DFT results

Q: What does GGA-PBE give for CuAl₃ (Pm3̄m, No. 221)?
A: The density of states within about 0.4 eV of the Fermi level is 0.349 states/eV per atom.

Task: estimate the r²SCAN result for NiCu₂Au (P2/m, No. 10).
Answer: density of states within about 0.4 eV of the Fermi level 0.601 states/eV per atom

Task: estimate the GGA-PBEsol result for Co₉S₈ (I4/mmm, No. 139).
Answer: density of states within about 0.4 eV of the Fermi level 0.397 states/eV per atom

Task: estimate the GGA-PBEsol result for cubic perovskite BaMoO₃.
Answer: density of states within about 0.4 eV of the Fermi level 0.365 states/eV per atom

Q: What does r²SCAN give for PtNi₂Cu₂Al₅ (P3m1, No. 156)?
A: The density of states within about 0.4 eV of the Fermi level is 0.297 states/eV per atom.

Q: What does GGA-PBE give for Co₂PtNiAl₄ (Amm2, No. 38)?
A: The density of states within about 0.4 eV of the Fermi level is 0.489 states/eV per atom, the spin polarisation near the Fermi level is -9.13 % and the largest spin moment on one atom is 0.806 μB.

Task: estimate the GGA-PBEsol result for the As_Si defect (5-fold site) in CaIn₂Si₂ (P2, No. 3) (1 of 12 replaced).
Answer: density of states within about 0.4 eV of the Fermi level 0.205 states/eV per atom

Q: What does WC give for NbVN₂ (Pmm2, No. 25) (remark: doubtful: the average over energy may be far from the value at the Fermi level itself, and can even change the other way)?
A: The density of states within about 0.4 eV of the Fermi level is 0.197 states/eV per atom.

Q: What does GGA-PBEsol give for the Cᵢ⁰ defect in TiN (P6₃/mmc, No. 194) (calculated in a cell of 36 atoms)?
A: The density of states within about 0.4 eV of the Fermi level is 0.355 states/eV per atom.

Q: What does r²SCAN give for the Bᵢ⁰ defect in HfZrTiN₃ (P3m1, No. 156) (calculated in a cell of 24 atoms)?
A: The density of states within about 0.4 eV of the Fermi level is 0.336 states/eV per atom.

Task: estimate the r2SCAN+SOC result for Sb substituting for Sn in Cd2SnSe3 (P-3m1) (1 in 4).
Answer: density of states within about 0.4 eV of the Fermi level 0.127 states/eV per atom

Task: estimate the DFT-LDA result for a neutral B vacancy (site 3 of 3) in hP12-WB2 (P63/mmc) (48-atom cell).
Answer: density of states within about 0.4 eV of the Fermi level 0.283 states/eV per atom